Computed values

Crystal  Space group  Theory  Result
monoclinic calcium vanadium oxide Ca2VO4  P2_1/c  r²SCAN+U  b-axis hole effective mass 10 mₑ; effective mass of holes in the a direction 12 mₑ
orthorhombic CrCo2Ni5 intermetallic  Pbam  r2SCAN  avg. Bader vol. (Cr) 9.8 Å³; avg. Bader vol. (Co) 10.9 Å³; avg. Bader vol. (Ni) 11.1 Å³
Ba2TeBr2F  Ibam  r²SCAN+rVV10  ωp 2.72 eV; RMS Fermi velocity 7.52 ×10⁵ m/s; ρ0λ product 82.4 ×10⁻¹⁶ Ω m²; minimum plasma frequency 0.07 eV; plasma frequency along the direction where it is highest 4.70 eV; ρλ along the most favorable axis 27.7 ×10⁻¹⁶ Ω m²
Li4CdO3  R-3m  r2SCAN  avg. Bader vol. (Li) 2.9 Å³; avg. Bader vol. (Cd) 14.1 Å³; avg. Bader vol. (O) 16.3 Å³
tetragonal Ti3PdZn2 intermetallic  P4mm  r2SCAN  formation energy -0.35 eV/atom
rhombohedral chromium vanadium selenide CrV3Se6  R3  r2SCAN  volume 20.1 Å3/atom
double perovskite OsTbBa2O6  -  r2SCAN  m*_DOS (electrons) 1.5 mₑ; Nc at room temperature 4.5e+19 cm⁻³; energy of the next same-spin conduction band above the lowest conduction band 0.63 eV; effective mass (holes) 2.1 mₑ; DOS effective mass m*_DOS (holes) 3.2 mₑ; valence band effective density of states Nv at room temperature 1.5e+20 cm⁻³
rhombohedral cesium rubidium copper arsenide CsRb2Cu3As2  R-3m  r²SCAN+rVV10  distance to the convex hull 0.0 meV per atom; cohesive energy Ec 2.99 eV/atom; density 4.94 g/cc